Simulation summary

| Crystal | Space group | Method | Remark | Formation enthalpy [eV per atom] |
|---|---|---|---|---|
| Ga7P2As3Sb2 | #160 | DFT-LDA | doubtful: it includes the strain energy of another functional's geometry | -0.26 |
| MgSc2Hf | P4/mmm | vdW-DF3-opt2 | - | -0.03 |
| Zn4HgSTe4 | R3m | r2SCAN meta-GGA | - | -0.50 |
| Hf3Sc3Ru4Ga2 | #139 | r2SCAN+D3(BJ) | - | -0.76 |
| ScZn2 | #164 | r2SCAN meta-GGA | - | -0.33 |
| InGaS2 | #31 | PET-OMAD-S (machine-learned potential) | - | -0.56 |
| MgSnP2 | I-42d | r2SCAN meta-GGA | - | -0.41 |
| VNb2 | #164 | PET-OMat-S (machine-learned potential) | - | 0.07 |
| ScSbO4 | #13 | DFT (PBEsol) | - | -2.40 |
| Sr2PtZn | #38 | DFT-LDA | - | -0.58 |
| Hf3Zn | #221 | DFT (PBEsol) | - | -0.09 |
| Ti6CuPd | #200 | r2SCAN meta-GGA | - | -0.20 |
| AgAuCuSbS4 | #16 | PET-MAD-S 1.6 (machine-learned potential) | - | 0.09 |
| Li2Nb2Se3Te | #156 | HSE06 hybrid DFT | - | -1.12 |
| Ca3AgSn2 | #123 | SevenNet-l3i5 (machine-learned potential) | - | -0.54 |
| Pd3Sn | Pmmn | rev-vdW-DF2 | doubtful: it includes the strain energy of another functional's geometry | -0.47 |